r2SCAN+rVV10 predicts that the reaction Hf-O + NH3 → Hf-NH2 + H-O of one molecule with one Hf-O bond in amorphous phase of Hf2Si2O5N2 (for one 1.96 Å Hf–O bond selected for low product energy, attacked Hf coordinated by 6 O, leaving O by 2 Hf, Hf–O–Hf angle 147°) (remark: this method missed its lab check on reaction energies; a learned potential made the glass; other bonds change too; the search is unsure in glasses with a metal; the attacked bond doesn't fully break) has a free energy change of the reaction at 25 °C with every gaseous species at 1 bar of -1.09 eV, a free energy change of the reaction at 400 °C with every gaseous species at 1 bar of -0.44 eV and a free energy change of the reaction at 900 °C with every gaseous species at 1 bar of 0.37 eV.

ωB97M-V//ωB97X-D3(BJ) gives the gas-phase ion-pair formation e⁻ + Ti(C5Me5)H3 → Ti(C5Me5)H2⁺ + H⁻ + e⁻ (remark: not checked against measurements) a reaction threshold energy from thermochemistry at 0 K of 8.18 eV.

DFT (r2SCAN) predicts that an O atom (neighbours Ga at 1.77 Å (which has 4 O), Ga at 1.78 Å (4 O); 3.11 Å from the defect) at interstitial H (charge -1; as H on metal; nearest metals Ga at 1.5 Å, In at 2.5 Å, Ga at 2.8 Å, Ga at 2.9 Å and Ga at 3.2 Å) in a-In-Ga-O (cation ratio In:Ga = 1:5) (remark: such values missed their lab check; a learned potential made the glass; usually not the lowest form at this charge) has a NQCC C_Q for ¹⁷O of -6.20 MHz and an EFG asymmetry parameter η of 0.46.

r2SCAN+rVV10 gives a structurally rearranged, initially clean (001) face of monoclinic ZrO2 that has adsorbed 5.6 HF molecules per square nanometer (1.07 nm² surface cell) (remark: a rebuilt layer, which a real surface needn't reach; from a provisional projection) a mean ICOHP of the intact Zr–O back bonds before modification, for surface Zr bonded to 1 F of the added atoms of -4.90 eV and a final-state average ICOHP of the unbroken back bonds to O of surface Zr atoms having 1 added F neighbors of -4.43 eV.

DFT (r2SCAN) gives wurtzite-type Al0.67Sc0.33N with zinc substituted on 8.33% and silicon on 8.33% of the cation sites (fully relaxed, one Al24Sc16Si4Zn4N48 SQS, uniform switching through the layered hexagonal (P6_3/mmc) structure) (remark: the same calculation in r2SCAN+rVV10 missed its lab check; real films switch at far lower fields) a forward-switching intrinsic Ec, from the steepest gradient of the energy–polarization path of 14.9 MV/cm and an intrinsic coercive field from the maximum slope of the switching path, backward of 14.6 MV/cm.

r2SCAN molecular dynamics predicts that one impact of a neutral 25 eV Ar atom on α-cristobalite SiO2(101) with 4.9 F per nm² (incident along the normal, on a line that passes 0.67 Å from F 0.9 Å above the top and 1.21 Å from Si 0.6 Å below the top, slab at 0 K, depths below the host's highest atom, negative above it) (remark: one trajectory, not a mean) has a projectile nearest-neighbour distance after 54.7 fs of 2.12 Å, a projectile nearest-neighbour distance after 102.6 fs of 2.45 Å, a projectile nearest-neighbour distance after 122.7 fs of 2.36 Å, a projectile nearest-neighbour distance after 141.4 fs of 2.82 Å and a projectile nearest-neighbour distance after 177.4 fs of 3.70 Å.

HSE06 ΔSCF on r2SCAN+rVV10 geometries predicts that an F atom (in F4Mo; bonded to Mo, and to Ti of the surface) of reacted MoF6 (split into F4MoO (with O from the slab, on O and Ti) and 2 × F (on Ti)) on bare TiO2 rutile (110) surface (adsorbed at an areal density of 0.87/nm²) (remark: not checked against measurements; other products may be lower) has a F 1s XPS chemical shift referenced to the F atom bonded to Mo in the free MoF6 molecule of -2.75 eV.

harmonic transition-state theory on optB88-vdW//rev-vdW-DF2 gives N loss from HCN* to give CH* and N* on the Si-terminated (10-12) facet of NbSi2 already carrying 3.9 Cl adatoms per nm² (surface cell area 1.53 nm²) (remark: the same calculation in rev-vdW-DF2 missed its lab check on clean surfaces' barriers; the barrier may be far too high, as the path may not begin at the reactant's lowest pose; any barrier to entering the layer is left out) a base-10 logarithm of the reaction probability per incident gas molecule at 300 °C, if not blocked by the layer of 0.0.

HISS + transition-state theory with r2SCAN prefactors gives an O vacancy holding one H in amorphous In-Al oxide (In:Al = 2:1) (site-averaged value) (remark: a learned potential made the glass; not checked against measurements) a log10 of the hop rate (s⁻¹) for the lowest-barrier jump of metal-bound H to form a hydroxyl, charge state +1, 100 °C of -3.2, a log10 of the hop rate (s⁻¹) for the lowest-barrier jump of metal-bound H to form a hydroxyl, charge state +1, 250 °C of 1.5 and a log10 of the hop rate (s⁻¹) for the lowest-barrier jump of metal-bound H to form a hydroxyl, charge state +1, 400 °C of 4.2.

rev-vdW-DF2 predicts that the Si-terminated C49-TiSi2(021) slab (cell edges a < c < b) with adsorbed SiICH3 (remark: some starts fell apart, so it may be short-lived) has a d_min(Si_ads-Si_surf) of 2.40 Å, an internal C-H bond length of the adsorbate of 1.10 Å, an internal C-Si bond length of the adsorbate of 1.89 Å and an internal Si-I bond length of the adsorbate of 2.55 Å.

r2SCAN+rVV10 gives a surface Ni atom (bonded to H and 5 Si, and to Si of the adsorbate; 0.2 Å above the adsorbate-free surface's top heavy atom) beside intact adsorbed SiH3(NMe2) on clean NiSi(010) (Pnma setting, b the shortest axis) (adsorbed at an areal density of 0.89/nm²) (remark: the thin slab distorts; the surface is metastable, as it has a lower form) a length of the Ni–H bond of 1.59 Å, a shortest Ni-Si bond distance of 2.36 Å, a longest Ni–Si bond length of 2.61 Å and a Ni–Si bond length to the adsorbate of 2.27 Å.

hybrid DFT (HSE06) gives an O vacancy with added N near the Al2O3/4H-SiC(0001) interface (depth 0.8 Å in a-Al2O3 from interface 1, on Si-face 4H-SiC (0001)) (remark: one site in one model) a net spin magnetic moment in charge state +1 of 0.00 μ_B, a closest-neighbor bond length of the N atom, to C, charge state +1 of 1.645 Å and an IAO partial charge on N (charge state +1) of -0.80 e.

B3LYP-D4/C-PCM gives the third transition state in the aqueous cleavage of the Si-N bond of Si(OH)3-NH2 (a cluster model of silicon nitride) by OH⁻ (2 further explicit waters, etchant at 1 mol/L, associative path; at this point: H transfer) a Si–N_LG distance (LG: leaving group) of 2.061 Å and an imag. freq. (abs. value) of 787 cm^-1.

RPBE gives Cl grain-boundary diffusion in fcc Au along the Σ5 (210)[001] symmetric tilt boundary (remark: the same calculation in r2SCAN missed its lab check) a ΔE_sub of Cl relative to the most stable Cl state there of 0.04 eV, a ΔE(Cl_Au–V_Au) vs. the lowest-energy Cl configuration there of 0.00 eV and an excess energy of interstitial or interstitialcy Cl over the most favorable Cl state there of 0.26 eV.

RPBE+D4 predicts that Ta-doped Cu(111)/bilayer graphene coincidence interface (one solute atom per 0.66 nm², matched at 12:13 surface cells, rotated by 16.1°, graphene strained by -1.5% and -1.5%) (remark: the same calculation in r2SCAN missed its lab check; an idealized interface, with no sites tried inside the graphene) has a segregation-induced change in the ideal work of separation per solute atom left on the graphene side (Rice-Wang, negative = embrittling) of 5.37 eV.

optB88-vdW//rev-vdW-DF2 gives the reaction Sc(MeCp)* + H* → Sc* + MeCpH* on Sc/Si-terminated ScSi(010) (axes c < a < b) (MeCpH: 1-methylcyclopentadiene) (remark: this method puts whole depositions too far uphill) a reaction energy at infinite separation of the adsorbed species of 1.77 eV.